Q: What does DD-PBE0 give for LiCaSeCl (R3m)?
A: The calculated bandgap is 5.11 eV.

Q: What does LDA give for Sr4ZnCdBi4 intermetallic (Cm) (biaxially strained by +3.6% in the (001) plane, cell otherwise fixed) (remark: doubtful: the gap is so narrow that the bands may be crossed or inverted)?
A: The calculated bandgap is 0.08 eV.

Q: What does LDA give for Ca2BN2I (R-3m)?
A: The calculated bandgap is 2.65 eV.

Task: estimate the DSH result for orthorhombic SiS2 (Ibam) (+3.6% shear strain between [100] and [010]) (remark: doubtful: differences from other cells or methods may come from unequal k-meshes, smearings or other settings).
Answer: calculated bandgap 4.73 eV

Task: estimate the r²SCAN result for Na4IrO4 (C2/m) (remark: doubtful: two programs disagree under PBEsol).
Answer: calculated bandgap 0.80 eV

Q: What does HSE give for yttrium cobalt silicide (YCo2Si2) (I4/mmm)?
A: The calculated bandgap is 0.00 eV.

Task: estimate the HSE12 result for barium platinum gold arsenide (Ba3PtAu2As3) (R32).
Answer: calculated bandgap 0.00 eV

Task: estimate the CAM-B3LYP result for HfZrS4 (P2/m).
Answer: calculated bandgap 4.42 eV

Task: estimate the GGA-PBEsol result for YZrSnC (P-6m2) (on the lattice of ScZrSnC).
Answer: calculated bandgap 0.00 eV

Task: estimate the PBEsol+SOC result for ScHf3Ta2 (P-62m).
Answer: calculated bandgap 0.00 eV

Q: What does HISS give for RhTeS2 (C2/m)?
A: The calculated bandgap is 0.00 eV.

Q: What does HISS+SOC give for silver zinc lead selenide (Ag2ZnPbSe4) (I-4)?
A: The calculated bandgap is 0.46 eV.